Simulation summary

Crystal & Case & Theory & Remark & Ru 3d5/2 core-level binding energy (CLBE, Fermi-level reference, aligned to one measured peak) [eV] & Ru 3d5/2 core-level shift with respect to the substrate line [eV] \\
\hline
Ru(0001) slab with H adatoms in threefold fcc sites at full monolayer coverage & surface Ru atom (bonded to 3 H and 9 Ru, and to Si of the adsorbate; 0.3 Å above the adsorbate-free surface's top heavy atom; one of 2 alike) beside reacted SiH2(NHtBu)2 (turned into C8H23N2Si (with H from the slab, on Ru)), θ = 0.63 nm⁻² & PBEsol ΔSCF on r2SCAN+rVV10 geometries & its lab check passed, but had no case like this; other products may be lower & 279.95 & -0.04 \\